{"compound": "rocksalt zinc oxide", "method": "LAK", "remark": "doubtful: it includes the strain energy of another functional's geometry", "ΔEf [eV atom⁻¹]": -1.6, "lab value": "ZnO (P63mc): formation enthalpy = -350.46 kJ/mol (single crystal, 298.15 K, calorimetry)"}
{"compound": "Al4NAs3", "space_group": "C2", "system": "neutral As vacancy (site 2 of 2), 48-atom cell", "method": "optB86b-vdW", "near-Fermi-level density of states (DOS, window half-width ≈ 0.4 eV) [states/eV per atom]": 0.162}
{"compound": "SrLaFeSnO6", "space_group": "Pc", "method": "r2SCAN", "remark": "not the ground state", "maximum site-projected spin moment [Bohr magnetons]": 4.056}
{"compound": "Sn2PtS6", "space_group": "C2/m", "system": "P substituting for S (next to 1 Pt and 2 Sn), 1 in 18", "method": "MS2", "remark": "doubtful: it includes the strain energy of another functional's geometry", "energy of substitution [eV]": 2.1}
{"compound": "Mg2Hg2Zn3CdS8", "space_group": "Pm, #6", "method": "PBEsol", "remark": "doubtful: it relaxed to a cell whose proportions differ from the given one's by over 8%", "ΔEf [eV atom⁻¹]": -0.8}
{"compound": "ScGe2BiSe5", "space_group": "P3m1", "method": "r2SCAN+rVV10", "near-Fermi-level density of states (DOS, window half-width ≈ 0.4 eV) [states/eV per atom]": 0.198}
{"compound": "Ta7Se12", "space_group": "C2/m, #12", "system": "Br_Se (site 2 of 4), site fraction 1/24", "method": "HISS", "near-Fermi-level density of states (DOS, window half-width ≈ 0.4 eV) [states/eV per atom]": 0.310}
{"compound": "(11-20)-oriented BaCa2Br6 surface", "space_group": "P-31m, #162", "system": "14.7 Å thick", "method": "PBEsol", "specific surface energy [J/m²]": 0.2}
{"compound": "(10-10)-oriented Ni2AgIn surface", "space_group": "P-3m1, #164", "system": "10.2 Å thick", "method": "HSE06", "remark": "doubtful: it includes the strain energy of another functional's geometry", "specific surface energy [J/m²]": 1.2}
{"compound": "Sn3SSe5", "space_group": "P31m, #157", "method": "vdW-DF3-opt1", "average volume per atom [Å^3/atom]": 25}
{"compound": "Co5Pt2", "space_group": "C2/m", "system": "(001) surface, 17.1 Å film", "method": "HSEsol", "net magnetization [μB per atom]": 1.6}
{"compound": "(001)-oriented TaCuGe surface", "space_group": "Pnma, #62", "system": "3.7 Å thick", "method": "HSE12s+SOC", "remark": "doubtful: it includes the strain energy of another functional's geometry", "specific surface energy [J/m²]": 2.0}
{"compound": "Cu2HgSiS4", "space_group": "I-42m", "system": "(100) surface, 8.1 Å film", "method": "HSE06", "E_vac − EF [eV]": 6.3}
{"compound": "MgSc2Mn", "space_group": "P4/mmm", "system": "(110) surface, 8.9 Å film", "method": "HSE06", "remark": "doubtful: it includes the strain energy of another functional's geometry", "specific surface energy [J/m²]": 0.8}
{"compound": "(100)-oriented Rb2AsOF5 surface", "space_group": "I4mm, #107", "system": "8.9 Å thick", "method": "r2SCAN", "valence band maximum below the vacuum level [eV]": 6.5}
{"compound": "Ga8AsP3Sb4", "space_group": "C2/m", "method": "PBEsol", "average volume per atom [Å^3/atom]": 20}
{"compound": "BaAgSn6", "space_group": "P4/mmm, #123", "method": "r2SCAN", "average volume per atom [Å^3/atom]": 30}
{"compound": "Co4NiVS8", "space_group": "R3m", "system": "neutral S vacancy (next to 4 Co), 28-atom cell, from the pure elements", "method": "r2SCAN", "remark": "doubtful", "formation energy E_f [eV]": 2.6}
{"compound": "B-tantalum pentoxide", "system": "Na_Ta, site fraction 1/8", "method": "vdW-DF2", "remark": "doubtful: it includes the strain energy of another functional's geometry", "energy of substitution [eV]": 11.7}
{"compound": "LaPd4Al2", "space_group": "I4/mmm, #139", "method": "M06-SX", "calculated band gap [eV]": 0.0}
{"compound": "Sr2Au3Ga", "space_group": "Pmm2, #25", "system": "Zn_Ga, site fraction 1/4", "method": "PET-OMat-S (machine-learned potential)", "energy of substitution [eV]": 0.2}
{"compound": "Al2NP", "space_group": "R3m, #160", "method": "LDA", "remark": "doubtful: it includes the strain energy of another functional's geometry", "ΔEf [eV atom⁻¹]": -0.8}
{"compound": "(11-20)-oriented ScSnO2 surface", "space_group": "R-3m, #166", "system": "9.6 Å thick", "method": "MACE-MPA-0 (machine-learned potential)", "specific surface energy [J/m²]": 1.0}
{"compound": "digallium pentatelluride (Ga2Te5)", "space_group": "C2/m, #12", "method": "BEEF-vdW", "effective mass of electrons [mₑ]": 0.39}
{"compound": "indium(III) chloride (InCl3)", "system": "sheet", "method": "HSE06", "calculated largest energy gap near the Fermi level [eV]": 5.398, "calculated ε(lowest unoccupied) − ε(highest occupied) [eV]": 5.398}
{"compound": "LuAuIn", "space_group": "P-62m", "system": "(10-10) surface, 13.3 Å film", "method": "PBEsol", "remark": "doubtful", "near-Fermi-level density of states (DOS, window half-width ≈ 0.2 eV) [states/eV per atom]": 0.471}
{"compound": "Y2GeMoO8", "space_group": "I-4, #82", "system": "Ga_Ge, site fraction 1/4", "method": "PBEsol", "total spin moment per cell [Bohr magnetons]": 1, "maximum site-projected spin moment [Bohr magnetons]": 0.061}
{"compound": "BaMg4GeSi2", "space_group": "P4/mmm, #123", "system": "neutral Mg_Ge, 32-atom host supercell, chemical potentials taken from the elemental phases", "method": "HSE06", "remark": "doubtful: it includes the strain energy of another functional's geometry", "formation energy E_f [eV]": 2.6}
{"compound": "Ga4Ge4Te3S", "space_group": "Pm, #6", "method": "HSE06+D3(BJ)", "remark": "doubtful: it includes the strain energy of another functional's geometry", "energy relative to the composition-weighted average of GaGeTe and GaGeS in their R-3m forms [meV/atom]": 9.898}
{"compound": "(110)-oriented Sr2Ca2In2N surface", "space_group": "I41/amd, #141", "system": "5.5 Å thick", "method": "r2SCAN", "E_vac − EF [eV]": 2.8}
{"compound": "Y6Ge2As3Se", "space_group": "P-1, #2", "system": "neutral Se_Ge, 36-atom host supercell, chemical potentials taken from the elemental phases", "method": "r2SCAN", "formation energy E_f [eV]": -3.5}
{"compound": "Cd3S2Te", "space_group": "Cm, #8", "system": "neutral V_Te (site 2 of 2), 36-atom host supercell, chemical potentials taken from the elemental phases", "method": "rev-vdW-DF2", "remark": "doubtful: it includes the strain energy of another functional's geometry", "formation energy E_f [eV]": 1.9}